Calculated properties

wurtzite AlN in P63mc, Li on Al's site next to Zn on Al's site, charge -1, spin 1, about Cs symmetry / r2SCAN on HSE06 geometries / net spin on all the Al atoms 0.00 electrons / net spin on all the Li atoms 0.06 electrons / net spin on all the N atoms 1.91 electrons / net spin on all the Zn atoms 0.03 electrons
theta-Al2O3, hafnium–vacancy defect pair (Hf_Al–v_Al), charge 0, spin 1, on the Al site with 4 O at a mean 1.77 Å and the Al site with 4 O at a mean 1.77 Å, about Cs symmetry / r2SCAN on HSE06 geometries (remark: the ground state is unsure) / net spin on all the Al atoms -0.03 electrons / net spin on all the Hf atoms 0.00 electrons / net spin on all the O atoms 2.03 electrons